First-principles data

Calculations on a (100) surface slab of intermetallic SrMg2Ir2 (ca. 11 Å thick, in the ordered crystal's own setting, outermost Ir sites occupied by Ru) with DFT-PBEsol yield an electronic density of states near the Fermi level (within about 0.2 eV) of 0.705 states/eV per atom, a spin polarisation near the Fermi level of -17.22 % and a largest single-site spin moment (m_max) of 0.884 μB. With HSEsol, we obtain for a two-dimensional crystal of Hf3TiS5Se3 (space group No. 8) (2-layer stack) a theoretical band gap of 1.10 eV. With SevenNet-l3i5 (machine-learned potential), we obtain for NbW3Co8 (space group P-4m2) a mean atomic volume of 12.3 Å³/atom. With optPBE-vdW, we obtain for neutral Va_Te in nickel indium telluride (Ni2InTe) (space group No. 57) (32-atom host supercell, chemical potentials taken from the elemental phases) (remark: doubtful: it includes the strain energy of another functional's geometry) a formation energy of 1.88 eV. Calculations on the (10-10) surface of Hf2Ni4ZnAl (space group P-3m1) (7.0 Å film) with hybrid DFT (HSE06) yield a work function Φ of 3.84 eV. With HSE06+D3(BJ), we obtain for Nb3TeCl7 (space group P-3m1) a theoretical band gap of 1.57 eV. With DFT (r2SCAN), we obtain for Cs_K in potassium sodium aluminum phosphide (K2NaAlP2) (space group No. 72) (1 in every 8 substituted) a cell parameter a of 6.636 Å, a lattice constant b of 14.81 Å, a length of lattice vector c of 6.295 Å, an average bond length at the dopant site (14 nearest neighbors) of 3.683 Å and a volume change per atom of 2.387 %. With mBEEF, we obtain for a (100)-oriented surface of magnesium zinc oxide (Mg3ZnO4) (space group No. 44) (7.0 Å thick) an ionization energy of 5.47 eV.